{"formula": "In2C3N6", "sg": "C2/m, #12", "case": "uniaxial strain ∥ [100]: +1.5%", "xc": "optB88-vdW", "calculated band gap [eV]": 0.96}
{"formula": "ordered Hf0.5Zr0.5Rh3", "sg": "P4/mmm, #123", "xc": "HSE06", "formation enthalpy [eV atom⁻¹]": -0.91}
{"formula": "gamma-iron disilicide", "case": "+1% (111) biaxial strain, out-of-plane dimension fixed", "measured": "unstrained FeSi2 (Cmce): band gap 0.87 eV (direct, optical absorption)", "xc": "r2SCAN", "calculated band gap [eV]": 0.00}
{"formula": "Sc6In3PN2", "sg": "C2/m, #12", "xc": "HISS", "atomic volume [Å³/atom]": 18.5}